Computed values

Task: estimate the MS1 result for Bi incorporated on the Sb sublattice in LaRhNiSnSb [Cmme] (1 in 6) (remark: doubtful: it includes the strain energy of another functional's geometry).
Answer: energy of substitution 1.01 eV

Q: What does DFT (PBEsol) give for Fe incorporated on the Bi sublattice in Ti<sub>4</sub>SnBiN<sub>2</sub> [P-6m2] (1 in 4) (remark: doubtful)?
A: The energy of substitution is 0.23 eV.

Task: estimate the HSE06 hybrid DFT result for Zn incorporated on the Ag sublattice in YAgS<sub>2</sub> [P3m1] (1 in 9) (remark: doubtful: it includes the strain energy of another functional's geometry).
Answer: energy of substitution 1.05 eV

Q: What does r2SCAN meta-GGA give for Mn incorporated on the Nb sublattice (site 1 of 2) in Nb<sub>3</sub>Ni<sub>5</sub>Sb<sub>5</sub> [P1] (1 in 6)?
A: The energy of substitution is 1.29 eV.

Task: estimate the HSE06 hybrid DFT result for Cu incorporated on the Au sublattice (site 1 of 3) in Ba<sub>3</sub>Au<sub>4</sub> [R-3] (1 in 16).
Answer: energy of substitution 1.24 eV

Q: What does SCAN+rVV10 give for Bi incorporated on the Sb sublattice in Sr<sub>2</sub>Rh<sub>5</sub>Sb<sub>4</sub> [Fmmm] (1 in 12) (remark: doubtful: it includes the strain energy of another functional's geometry)?
A: The energy of substitution is 0.96 eV.

Q: What does DFT (PBEsol) give for Mg incorporated on the Ga sublattice in InGa<sub>2</sub>As<sub>2</sub>Sb [I-4m2] (1 in 10) (remark: doubtful)?
A: The energy of substitution is 0.16 eV.

Q: What does SCAN+rVV10 give for Hf incorporated on the Bi sublattice in BiIn<sub>3</sub>Se<sub>6</sub> [P2<sub>1</sub>/m] (1 in 4) (remark: doubtful: it includes the strain energy of another functional's geometry)?
A: The energy of substitution is -2.53 eV.

Q: What does DFT (PBEsol) give for Ni incorporated on the Pd sublattice (site 2 of 3) in Ba<sub>2</sub>Pd<sub>4</sub>SnSb<sub>3</sub> [C222] (1 in 12)?
A: The energy of substitution is 0.70 eV.

Task: estimate the mBEEF result for Sb incorporated on the Si sublattice in NpPd<sub>2</sub>Si<sub>2</sub> [I4/mmm] (1 in 10) (remark: not the ground state; doubtful: it includes the strain energy of another functional's geometry).
Answer: energy of substitution -0.41 eV

Q: What does DFT-LDA give for Y substituting for Ca in Ca2MgCu4Si3 [C222] (1 in 6) (remark: doubtful: it includes the strain energy of another functional's geometry)?
A: The energy of substitution is -0.86 eV.

Task: estimate the HSE06 hybrid DFT result for Ni incorporated on the Pt sublattice in Rh<sub>7</sub>Pt [Fm-3m] (1 in 4).
Answer: energy of substitution 0.63 eV

Task: estimate the r2SCAN meta-GGA result for Fe incorporated on the Al sublattice in Ta<sub>2</sub>MoAlN<sub>2</sub> [P4/nmm] (1 in 8) (remark: doubtful).
Answer: energy of substitution -0.42 eV

Q: What does r2SCAN meta-GGA give for Sn incorporated on the Pt sublattice in a sheet of platinum ditelluride (1 in 12)?
A: The energy of substitution is 0.72 eV.

Q: What does MACE-MPA-0 (machine-learned potential) give for Si substituting for C in Ti3AuC [Pm-3m] (1 in 8)?
A: The energy of substitution is 3.25 eV.

Task: estimate the HSE06 hybrid DFT result for Si substituting for Ga (12-fold site) in UIrGa5 [P4/mmm] (1 in 20).
Answer: energy of substitution 0.08 eV

Task: estimate the optB86b-vdW result for Mo incorporated on the Al sublattice in WAlO<sub>4</sub> [C2/m] (1 in 8) (remark: doubtful: it includes the strain energy of another functional's geometry).
Answer: energy of substitution 4.80 eV

Task: estimate the SCAN+rVV10 result for Zn incorporated on the Al sublattice in Sc<sub>2</sub>InAlN<sub>4</sub> [Cmmm] (1 in 6) (remark: doubtful: it includes the strain energy of another functional's geometry).
Answer: energy of substitution 3.72 eV

Task: estimate the HSE06 hybrid DFT result for Ag incorporated on the Pd sublattice in full-Heusler TiPd<sub>2</sub>Sn (1 in 16) (remark: doubtful: it includes the strain energy of another functional's geometry).
Answer: energy of substitution 1.64 eV

Task: estimate the r2SCAN meta-GGA result for Rb substituting for Ba in Ba2MnO4 [I4/mmm] (1 in 10) (remark: not the ground state).
Answer: energy of substitution 4.44 eV

Task: estimate the DFT (PBEsol) result for Cd substituting for Al in C11b Cr2Al [I4/mmm] (1 in 9).
Answer: energy of substitution 1.89 eV

Q: What does PET-OMat-S (machine-learned potential) give for substitutional Sn in rhodium (1 in 27)?
A: The energy of substitution is -0.48 eV.

Task: estimate the HSE06 hybrid DFT result for Si substituting for C in Sc2RuAgC [P4/mmm] (1 in 6).
Answer: energy of substitution 2.67 eV

Task: estimate the HSE06 hybrid DFT result for Br incorporated on the Si sublattice in FeSi-type ruthenium monosilicide [P2<sub>1</sub>3] (1 in 16) (remark: doubtful: it includes the strain energy of another functional's geometry).
Answer: energy of substitution 5.89 eV